According to DFT-r2SCAN, a Ni dopant on a Cu site (Ni_Cu) in θ-CuGa2 (space group P4/mmm, No. 123) (site fraction 1/8) has a near-Fermi-level density of states (DOS, window half-width ≈ 0.4 eV) of 0.255 states/eV per atom.
At the DFT-HSE06 level, a (001)-oriented orthorhombic YScPd surface (space group Pnma, No. 62) (d_slab = 12.5 Å) shows a calculated E_gap of 0.00 eV.